Computed values

| Compound | Space group | System | Method | Remark | Y 3d XPS chemical shift vs. the equivalent site in the defect-free crystal [eV] | Y 3d core-level shift with respect to the site-averaged pristine bulk value [eV] |
|---|---|---|---|---|---|---|
| cubic Y2O3 | Ia-3 | Al on Y's site, charge 0, on the Y site with 6 O at 2.25 to 2.33 Å, atom: Y with 6 O at 2.22 to 2.45 Å, 3.9 Å from the defect | HSE06 ΔSCF on r2SCAN geometries | such values missed their lab check, which had only other elements | 0.31 | 0.29 |